First-principles data

hydroxylated m-HfO₂(1̄11) with terminal and bridging OH coverages of 2.3 and 2.3 nm⁻², surface O atom (bonded to 3 Hf, and to Ti of the adsorbate; 1.2 Å below the adsorbate-free surface's top heavy atom) beside intact adsorbed TiF4, adsorbate coverage of 0.76 per nm²; r2SCAN on r2SCAN+rVV10 geometries; Q_Bader of O (ground state) -1.31 e; Bader charge on core-ionised O, counting the hole's positive charge -0.81 e